1. Ba2PdAuAl6 (R-3m), Au-197 Mossbauer data: r2SCAN meta-GGA quadrupole splitting (Au) -0.21 mm/s, field gradient Vzz (Au) -1.94 ×10²¹ V/m², field gradient's asymmetry (Au) 0.00
2. BaAuGa2Si (Imm2), 197Au Mössbauer spectrum: r2SCAN meta-GGA quadrupole splitting (Au) 1.64 mm/s, field gradient Vzz (Au) 13.5 ×10²¹ V/m², field gradient's asymmetry (Au) 0.96
3. BaSr3Ir (Pmn21), Ir-193 Mossbauer data: r2SCAN+rVV10 quadrupole splitting (Ir) 1.81 mm/s, field gradient Vzz (Ir) 11.6 ×10²¹ V/m², field gradient's asymmetry (Ir) 0.27
4. La6IrIn3 (Pnnm), Ir-193 Mossbauer data: r2SCAN meta-GGA quadrupole splitting (Ir) -6.29 mm/s, field gradient Vzz (Ir) -39.8 ×10²¹ V/m², field gradient's asymmetry (Ir) 0.39
5. MnCuAu2 (Pmmn), Au-197 Mossbauer data: r2SCAN meta-GGA quadrupole splitting (Au) -0.50 mm/s, field gradient Vzz (Au) -4.75 ×10²¹ V/m², field gradient's asymmetry (Au) 0.08
6. CoAuTe4 (P2/m), Au-197 Mossbauer data: r2SCAN+rVV10 quadrupole splitting (Au) 2.67 mm/s, field gradient Vzz (Au) 24.7 ×10²¹ V/m², field gradient's asymmetry (Au) 0.32
7. La5Ir2Ge5 (C2/m), 193Ir Mössbauer spectrum: r2SCAN meta-GGA quadrupole splitting (Ir) 5.90 mm/s, field gradient Vzz (Ir) 37.8 ×10²¹ V/m², field gradient's asymmetry (Ir) 0.27
8. Hf3Au2Ga4 (C2/m), 197Au Mössbauer spectrum: r2SCAN meta-GGA quadrupole splitting (Au) 1.14 mm/s, field gradient Vzz (Au) 10.8 ×10²¹ V/m², field gradient's asymmetry (Au) 0.11
9. BaAuZn2Al (I4mm), Au-197 Mossbauer data: r2SCAN meta-GGA quadrupole splitting (Au) -1.24 mm/s, field gradient Vzz (Au) -11.7 ×10²¹ V/m², field gradient's asymmetry (Au) 0.00
10. Sc4IrCl4 (C2/c), Ir-193 Mossbauer data: r2SCAN meta-GGA quadrupole splitting (Ir) 3.58 mm/s, field gradient Vzz (Ir) 23.2 ×10²¹ V/m², field gradient's asymmetry (Ir) 0.03
11. PdPtAuAl (P4mm), Au-197 Mossbauer data: r2SCAN meta-GGA quadrupole splitting (Au) 0.09 mm/s, field gradient Vzz (Au) 0.87 ×10²¹ V/m², field gradient's asymmetry (Au) 0.00
12. B2 MgAu (Pm-3m), Au-197 Mossbauer data: r2SCAN meta-GGA quadrupole splitting (Au) 0.05 mm/s